Calculated properties

At the r²SCAN level, the point defect H_i in rhombohedral Ca3Mg4Pd12Pr3 (space group R3m, rhombohedral) (remark: 4f moments left out) shows an Eb of one added H atom of 0.56 eV, a partial atomic volume of a single added H atom of -0.8 Å^3 and a net spin moment change of the simulation cell after inserting one hydrogen atom of 0.00 μ_B.
According to r²SCAN, the point defect H_i in orthorhombic NbPdSi (space group Pnma, orthorhombic) has an Eb of one added H atom of -0.39 eV, a partial atomic volume of a single added H atom of 2.5 Å^3 and a net spin moment change of the simulation cell after inserting one hydrogen atom of 0.00 μ_B.
According to r²SCAN, the point defect H_i in monoclinic Ca3PdSi (space group C2/m, monoclinic) has an Eb of one added H atom of 0.80 eV, a partial atomic volume of a single added H atom of 0.1 Å^3 and a net spin moment change of the simulation cell after inserting one hydrogen atom of 0.00 μ_B.
According to r²SCAN, the point defect H_i in tetragonal LaNi4Y (space group P4/nmm, tetragonal) has an Eb of one added H atom of 0.86 eV, a partial atomic volume of a single added H atom of 7.2 Å^3 and a net spin moment change of the simulation cell after inserting one hydrogen atom of 0.00 μ_B.